DFT results

We ran r2SCAN+DMFT at 600 K with U = 6.3 eV and a fixed double counting, paramagnetic on rhombohedral Fe3NiSi (R-3m) (u: 6.3, double counting: fixed, bands: r2scan, kelvin: 600) and found that its paramagnetic DMFT band gap is 0.0 eV, its largest PM-state long-lived site magnetic moment along one axis calculated with DMFT is 2.29 μ_B and its maximum instantaneous local moment along a single axis (DMFT) is 2.58 μ_B.
When Ti2Ni3Be (P63/mmc) is calculated with PBEsol+DMFT at 600 K with a fixed double counting, the magnetic-ion contribution to the states at the poorer edge of the DMFT gap (0 if there is no gap or a wide band sets it) is 0.00 %.
We ran HSE06 on orthorhombic Ba4P2O (Cmce) and found that its theoretical smallest direct gap is 1.63 eV.
When ZnBe3Te4 (P-43m) is calculated with r2SCAN+rVV10, the average volume per atom is 24 A^3/atom.
In experiments on Fe1.5Ge (alloy, Ni2In type, P63/mmc), the saturation moment per atom is 0.84 μB. We ran r²SCAN on Fe3Ge2 (R-3m) and found that its net magnetic moment μ is 0.0 μB/atom.
We ran r²SCAN on rhombohedral ZrNb3C4 (R-3m) and found that its shear modulus G is 206 GPa and its Young modulus is 499 GPa.
We ran r2SCAN+U fit to orders, Monte Carlo on SrCu3Mn4O12 (Im-3) (transition: Curie) and found that its Curie temperature from exchange parameters fitted to energies of magnetic configurations is 160 K.
We ran r²SCAN on orthorhombic Sc2Au(112) surface (Pnma) and found that its WF is 3.6 eV.
When tetragonal CuAl3As2Se2(001) surface (P-4m2) is calculated with r²SCAN, the E_vac − E_VBM is 6.0 eV.
We ran r²SCAN on monoclinic Na2BaSi2O6 (P21) and found that its ΔH_f is -2.9 eV per atom.
When cubic K2SiH6 (Fm-3m) is calculated with r²SCAN, the bulk modulus K is 21 GPa.
We ran r2SCAN+DMFT at 600 K with a fixed double counting, paramagnetic on tetragonal MnCo2Ga3 (P4/mmm) (double counting: fixed, kelvin: 600) and found that its paramagnetic DMFT band gap is 0.0 eV, its largest PM-state long-lived site magnetic moment along one axis calculated with DMFT is 2.76 μ_B and its maximum instantaneous local moment along a single axis (DMFT) is 3.13 μ_B.
When YAsTe (Pnma) is calculated with r²SCAN, the hole effective mass in the lightest direction is 0.24 m0, the m_h* along the heaviest direction is 0.83 m0, the DOS effective mass m_d* for holes is 1.54 m0, the separation ΔE between the top valence band and the next lower band at the hole band edge is 0.69 eV, the minimum energy spacing between the highest and second-highest valence bands near the band edge is 0.00 eV and the depth of the highest opposite-spin valence state below the valence band maximum is 0.00 eV.
We ran r2SCAN+rVV10 on cubic MgTe (F-43m) and found that its shear modulus G is 13.1 GPa and its Young modulus is 35.4 GPa.
We ran derived from diffusion Monte Carlo on cohesion (with LDA's fixed nodes) and from the RPA on formation and cohesion (on r2SCAN's orbitals) on rock-salt SrSe (Fm-3m) and found that its RPA underestimate of E_coh is 0.17 eV per atom.
We ran r2SCAN+rVV10 on Mg4O3(OH)2 (P-3m1) and found that its shear modulus G is 80 GPa and its Young modulus is 191 GPa.